- WInO4 (space group Cmmm, No. 65): SevenNet-0 (machine-learned potential) (remark: doubtful: it relaxed to a cell whose proportions differ from the given one's by over 8%) lowest zone-center optical phonon frequency (negative if imaginary) 100.7 cm-1
- YbAl2 (space group Fd-3m, No. 227), Ni substitutional on Al, sublattice concentration 1/16: DFT-PBEsol ΔE_sub -0.12 eV
- CaCu2As2 (space group P4/nmm, No. 129), (100) surface plane, thickness t = 4.1 Å: DFT-PBEsol surface energy 0.77 J/m2
- Sc5Sb3S (space group P6_3/mcm, No. 193), In substitutional on Sc (8-fold site), x_In = 10%: MS0 density of states N(E) averaged over approximately EF ± 0.4 eV 0.639 states/eV per atom
- Rh2Cu2Zn3 (space group R-3m, No. 166): DFT-PBEsol mean atomic volume 12.7 Å3/atom
- Gd2Tl (space group P63/mmc), (11-20) surface, 5.4 Å film: DFT-PBEsol E_vac − EF 3.23 eV
- D019 WIr3, Y substitutional on W, sublattice concentration 1/6: DFT-PBEsol ΔE_sub -0.39 eV
- Pb2Cd2S3Te (space group Cm, No. 8), (010) surface plane, thickness t = 8.2 Å: GAM electron affinity χ 3.19 eV
- Sc5Co4Ga (space group P4/mmm, No. 123), (110) surface plane, thickness t = 8.8 Å: DFT-r2SCAN average nearest-neighbor distance 2.662 Å, extent of the slab's atomic coordinates along the surface normal 6.992 Å, minimum atomic pair distance r_min 2.565 Å
- trigonal Ti2C (space group R-3m, No. 166), N substitutional on C, sublattice concentration 1/12: DFT-r2SCAN lattice constant a 3.073 Å, unit cell dimension c 14.45 Å, average bond length at the dopant site (6 nearest neighbors) 2.086 Å, change in average atomic volume -0.462 %
- wolframite-type InVO4 (space group P2/c, No. 13), Cu substitutional on In, sublattice concentration 1/4: DFT (LDA) (remark: doubtful: it includes the strain energy of another functional's geometry) ΔE_sub 4.06 eV
- Hf3Zr2SSe9 (space group P3m1): rVV10 calculated maximum gap around the Fermi energy 0.362 eV, calculated E_LUMO − E_HOMO 0.362 eV